First-principles data

Calculations on Al2Si2Y (P-3m1) with r2SCAN meta-GGA yield a rms displacement along one axis at 0 K (Y) of 0.040 Å, a rms displacement along one axis at 0 K (Al) of 0.054 Å and a rms displacement along one axis at 0 K (Si) of 0.050 Å.
With r2SCAN meta-GGA, we obtain for Be2GeP4Sn (I-4) a percent change of axes for 1 percent of volume (a) of 0.34 and a percent change of axes for 1 percent of volume (c) of 0.32.
Calculations on YbOCl (R-3m) with r2SCAN+rVV10 and HSE06 yield a static dielectric constant of 7.
With r2SCAN with spin–orbit coupling, we obtain for electrons in the conduction band of InIrRuTi (F-43m) (remark: The undoped crystal's own electrons and holes change the coefficient by 10 μV/K or more up to 10²¹ per cm³ at 300 K, up to 10²¹ at 600 K and up to 10²¹ at 900 K, and the second set's often at heavier doping and lower temperature too. Those values, of which some even have their sign reversed, hang on the overlap, and on giving electrons and holes the same relaxation time. HSE06 gives these bands a gap of 0.26 eV) a Seebeck coefficient at 600 K (doping 1e+18 per cm³) of -9 μV/K, a Seebeck coefficient at 600 K (doping 1e+19 per cm³) of -12 μV/K, a Seebeck coefficient at 600 K (doping 1e+20 per cm³) of -35 μV/K and a Seebeck coefficient at 600 K (doping 1e+21 per cm³) of -100 μV/K.
With HSE06 hybrid DFT, we obtain for BaCu2O4 (I41/a) an electronic permittivity of 6.33, a refractive index of 2.52, a birefringence of 0.563, a reflectance below the gap of 0.186 and an electronic polarisability of 14.2 Å³ per formula unit.
Calculations on mobile holes (h⁺) in Ba2O8Zr3 (C2/m) with HSE06 with spin–orbit coupling yield a highest power factor over relaxation time (300 K) of 22 ×10¹⁰ W/(m K² s), a highest power factor over relaxation time (600 K) of 31 ×10¹⁰ W/(m K² s) and a highest power factor over relaxation time (900 K) of 32 ×10¹⁰ W/(m K² s).
Calculations on AlI3O9 (P6_3) with r2SCAN meta-GGA yield a largest shear thickness coupling k2 of 31.5 %, a largest clamped film e31f of 0.13 C/m² and a largest harvesting figure of 0.17 GPa.
Calculations on HMnNiO3 (Cmc2_1) (600 K) with r2SCAN+U yield a frequency below which heat is carried (50%) of 108 cm-1 and a frequency below which heat is carried (90%) of 263 cm-1.